We ran DFT (r2SCAN) on LiHgPO4 (P-421m) and found that its ΔHf is -1.94 eV per atom.
When NaO5PTe (P-1) is calculated with DFT (r2SCAN), the ΔHf is -1.94 eV per atom.
When LiSc3O4 (I4/mmm) is calculated with DFT (r2SCAN), the ΔHf is -3.20 eV per atom.
When Cs2F7Pa (C2/c) is calculated with DFT (r2SCAN), the ΔHf is -3.77 eV per atom.
When Ca2Ga3Ge (Pmm2) is calculated with DFT (r2SCAN), the ΔHf is -0.61 eV per atom.
When Cd2O3Sr (Immm) is calculated with DFT (r2SCAN), the ΔHf is -1.76 eV per atom.
When BiO6PZn2 (Pnma) is calculated with r2SCAN+rVV10, the ΔHf is -1.95 eV per atom.
When AsS3Sc (P2_1/m) is calculated with r2SCAN+D4, the ΔHf is -1.15 eV per atom.
We ran DFT (r2SCAN) on B4Co4GdY (P4/mmm) and found that its ΔHf is -0.51 eV per atom.
We ran DFT-PBEsol on samarium dititanate (Fd-3m) and found that its ΔHf is -3.37 eV per atom.
When HgPb2Sb2 (I4/mmm) is calculated with r2SCAN+rVV10, the ΔHf is 0.10 eV per atom.
We ran r2SCAN+rVV10 on Li2S3Sn (Cc) and found that its ΔHf is -1.05 eV per atom.
When CrIr3 (P-6m2) is calculated with DFT (r2SCAN), the ΔHf is -0.08 eV per atom.
When CaPt2Y3 (Pmc2_1) is calculated with r2SCAN+rVV10, the ΔHf is -0.91 eV per atom.
When La2Mn3IrSi4 (P-4m2) is calculated with DFT (r2SCAN), the ΔHf is -0.76 eV per atom.
We ran r2SCAN+rVV10 on Ag2CdSiS4 (Pc) and found that its ΔHf is -0.56 eV per atom.
When AgPr2Si3 (P6/mmm) is calculated with DFT (r2SCAN), the ΔHf is -0.71 eV per atom.
When Fe2Si3 (P-3m1) is calculated with DFT (r2SCAN), the ΔHf is -0.17 eV per atom.
When O5PaSb (C2/c) is calculated with hybrid DFT (HSE06), the ΔHf is -2.60 eV per atom.
In experiments on MnO (Fm-3m), the formation enthalpy is -384.9 kJ/mol (298 K, nonstoichiometric compound). We ran DFT (r2SCAN) on B1 manganese(II) oxide and found that its ΔHf is -1.87 eV per atom.
We ran DFT (r2SCAN) on LaRhSn (P-62m) and found that its ΔHf is -0.94 eV per atom.
We ran DFT (r2SCAN) on O12Sr3Ta4 (Im-3m) and found that its ΔHf is -3.23 eV per atom.
We ran r2SCAN+rVV10 on Se2TlY (R-3m) and found that its ΔHf is -1.61 eV per atom.
We ran r2SCAN+rVV10 on Au2GeTe2Se (Imm2) and found that its ΔHf is 0.01 eV per atom.